Simulation summary

At the PBEsol on r²SCAN geometries level, Al on Ti's site (0.3 Å outside the electrode's outer plane; nearest its centre are Al at 0.0 Å, O at 1.8 Å and N at 2.1 Å) in a stack of amorphous Ta$_{2}$O$_{5}$ sandwiched between TiN(001) electrodes with 5.2 additional O atoms/nm² (remark: atoms' shifts narrowly missed their lab check; one small model of the interface) shows a Ti 2p ΔBE due to the defect (initial state, single atom, r = 3.1 Å from the defect centre) of 0.03 eV, a defect-induced initial-state Ti 2p binding-energy shift averaged over 4 atoms 3.2 Å from the defect center of 0.00 eV, an O 1s ΔBE due to the defect (initial state, single atom, r = 3.3 Å from the defect centre) of -0.12 eV and a Ta 4f ΔBE due to the defect (initial state, single atom, r = 3.5 Å from the defect centre) of -0.21 eV.

According to PBEsol on r²SCAN geometries, O on N's site (1.2 Å into the electrode from the electrode's outer plane that the polarization points towards; nearest its centre are O at 0.0 Å, Ti at 2.1 Å and Ti at 2.1 Å) in a stack of orthorhombic Hf0.5Zr0.5O2 between TiN(111) electrodes (remark: atoms' shifts narrowly missed their lab check; one small model of the interface; the stack's own moments are left out) has a defect-induced initial-state Ti 2p binding-energy shift averaged over 2 atoms 2.1 Å from the defect center of 0.08 eV, a defect-induced ΔE$_{B}$(Ti 2p) (initial state, averaged over 2 atoms 2.2 Å from the defect center, lower of 2 distinct values there) of 0.07 eV, a defect-induced Ti 2p core-level binding energy shift (initial-state approximation, single atom at 2.2 Å from the defect centre, higher-valued of 2 groups there) of 0.14 eV, a Ti 2p ΔBE due to the defect (initial state, single atom, r = 2.3 Å from the defect centre) of 0.06 eV, a defect-induced ΔE$_{B}$(N 1s) (initial state, averaged over 7 atoms 3.0 Å from the defect center, lower of 2 distinct values there) of 0.05 eV and a defect-induced N 1s core-level binding energy shift (initial-state approximation, single atom at 3.0 Å from the defect centre, higher-valued of 2 groups there) of 0.10 eV.